r2SCAN meta-GGA predicts that Zr$_{4}$AlC$_{2}$Sb in P$\bar{6}$m2 has a cell length a of 3.376 Å and a cell parameter along the c axis of 14.33 Å.